Computed values

formula	space group	system	functional	remark	result
Ca2SrPBi	-	thin film exposing the (110) face, thickness: approx. 9 Å, indexing: ordered cell	DFT-PBE	-	electron affinity 3.37 eV
ordered Ge0.9Sn0.1	R3m	neutral V_Ge center (site 5 of 9), Sn-rich case, periodic cell with 30 atoms	DFT-r2SCAN	doubtful: it includes the strain energy of another functional's geometry	formation energy 3.02 eV